compound	symmetry	case	theory	remark	result
polar orthorhombic hafnium oxide	Pca2₁	substitutional Si impurity at the Hf site, ground-state configuration in each charge state	DD-r2SCAN	the supercell may bias an open shell's anisotropy; not checked against measurements	minimum eigenvalue of the elastic dipole tensor P(q = -1), electron chemical potential at the VBM (positive for a defect that expands the host) 2.9 eV; intermediate principal component of the defect elastic dipole in charge state -1, Fermi energy at the valence-band maximum, positive for a defect that expands the host 4.6 eV; highest elastic dipole principal value for the defect with charge -1, Fermi level at the top of the valence band (expansion positive) 7.3 eV
monoclinic zirconia	P2₁/c	C–vacancy defect pair (C_O–V_O), ground-state configuration in each charge state	r2SCAN	not checked against measurements	lowest eigenvalue of the elastic dipole tensor in charge state 0 (positive for lattice expansion) 3.3 eV; P2 (q = 0), elastic dipole tensor eigenvalue with P1 ≤ P2 ≤ P3 (positive for expansion) 5.5 eV; elastic dipole tensor, max. principal value (q = 0, > 0 for expansion) 8.3 eV